Simulation summary

Within rev-vdW-DF2, RhCl(CO)* dissociation to RhCl* + CO* on CO-precovered Rh(211) (5.6 CO nm⁻²) (supercell area of 1.07 nm²) (remark: this method missed its lab check on clean surfaces' barriers; an adsorbed state may be short-lived; the saddle has no imaginary mode on a rigid slab; the saddle is mainly another motion than the bond's breaking) is found to have an activation barrier relative to the adsorbed reactant of 0.15 eV. CF3C(O)CO* dissociation to CC(CF3)O* + O* at the (100) surface of iridium was studied in r2SCAN+rVV10//rev-vdW-DF2 (remark: the same calculation in rev-vdW-DF2 missed its lab check), where its activation barrier relative to the adsorbed reactant equals 0.96 eV.